SevenNet-l3i5 (machine-learned potential) run on Ca5MgTe5S (Cm, No. 8) finished: bulk modulus = 36 GPa